Calculations on ZrSi<sub>2</sub>O<sub>6</sub> [C222] (under 2 GPa pressure) with DFT-PBE yield a theoretical band gap of 5.21 eV.
With PET-OMat-S (machine-learned potential), we obtain for SnKCsN<sub>2</sub> [P-4m2] a lowest optical phonon at the zone centre (negative if imaginary) of -247.6 cm⁻¹.
With DFT-PBE, we obtain for Sn<sub>2</sub>Fe<sub>3</sub>V<sub>3</sub> [P-6m2] (+4.5% strain along the [0001] axis, no transverse cell relaxation) a mean distance to the nearest neighbour of 2.556 Å, a shortest distance from Fe to its first shell of neighbours of 2.460 Å and a longest distance from Fe to its first shell of neighbours of 3.097 Å.
With SevenNet-l3i5 (machine-learned potential), we obtain for TiPbO<sub>2</sub>Te [P4mm] a bulk modulus of 68 GPa.